First-principles data

r2SCAN on r2SCAN+rVV10 geometries gives an O atom (in C2H3O2; bonded to C, and to Zn of the surface) of reacted acetic acid (split into C2H3O2 (on In and Zn) and H (on O)) on InGaZnO4 (amorphous, bare surface) (surface coverage 0.86 nm⁻²) (remark: one small patch, and a learned potential made the glass; other products may be lower) a Bader effective charge of oxygen in the ground state of -1.25 e, a Bader charge on O in the core-hole state, including the charge of the hole of -0.74 e and an extra electrons in the adsorbate's Bader volumes with the core hole relative to the ground state (overestimate of charge transfer) of 0.23.